Calculated properties

Formula  Case  Functional  Remark  Peak cross-section of the O K-edge absorption (1st of 4 peaks) [Mb]  Peak cross-section of the O K-edge absorption (2nd of 4 peaks) [Mb]  Peak cross-section of the O K-edge absorption (3rd of 4 peaks) [Mb]  Peak cross-section of the O K-edge absorption (4th of 4 peaks) [Mb]
low-density non-crystalline InGaZnO4 (mass density 4.75 g/cm³)  O atom (of a hydroxyl; neighbours Ga at 1.97 Å (which has 4 O), In at 2.24 Å (5 O), Zn at 2.31 Å (5 O); H at 0.966 Å; 0.97 Å from the defect) at interstitial H (charge +1; as a hydroxyl; nearest metals Ga at 2.4 Å, In at 2.6 Å, Zn at 2.8 Å, Ga at 3.2 Å and Zn at 3.3 Å), 1 eV broadening, energy scale calibrated to ZnO's measured peak  r2SCAN with half a core hole  not checked against measurements; a learned potential made the glass  1.20  0.96  1.21  0.48